Simulation summary

Formula  Symmetry  System  Functional  Remark  Result
3C-silicon carbide  -  Bi$_{C}$ center, q = +1, n$_{def}$ = 1 × 10²⁰ cm⁻³, no scattering by free carriers  PBEsol (partly with r²SCAN force constants) + T-matrix and Boltzmann transport  the same calculation in r2SCAN missed its lab check on dopants that give free carriers; the defect's scattering is probably a little low  lattice thermal conductivity κ$_{L}$ at 300 K including only the force-constant perturbation of the defect 277 W/m-K
β-Ga2O3  C2/m  Ge on Ga's site, tetrahedral Ga site, charge +1, no free-carrier scattering, 1e20 defects/cm³, axes b < c < a  PBEsol (partly with r²SCAN force constants) + T-matrix and Boltzmann transport  the same calculation in r2SCAN missed its lab check on dopants that give free carriers; the defect's scattering is probably a little low  κ$_{L}$ along a at 300 K 12.5 W/m-K; κ$_{ph}$ (∥ b, T = 300 K) 20.8 W/m-K; κ$_{ph}$ (⊥ ab, T = 300 K) 16.4 W/m-K
cubic diamond (carbon)  -  Zn$_{C}$ center, defect charge +1, spin moment 3 μ$_{B}$, phonon-electron scattering not included  r²SCAN + T-matrix and Boltzmann transport  this method missed its lab check on dopants that give free carriers; leaves out scattering by the defect's spin or reorientation; rough, as it's largely extrapolated to long waves  lattice thermal conductivity at 300 K for a defect concentration of 1 × 10²¹ cm⁻³ 166 W/m-K
cubic boron nitride (BN)  F$\bar{4}$3m  Ni$_{B}$ center, neutral charge state, spin moment 3 μ$_{B}$, defect density 1×10²⁰ cm⁻³  PBEsol (partly with r²SCAN force constants) + T-matrix and Boltzmann transport  the same calculation in r2SCAN missed its lab check; leaves out scattering by the defect's spin or reorientation; from a small supercell, whose images affect the defect strongly  phonon thermal conductivity at 300 K with the defect's mass mismatch but unchanged force constants 385 W/m-K; lattice thermal conductivity κ$_{L}$ at 300 K including only the force-constant perturbation of the defect 524 W/m-K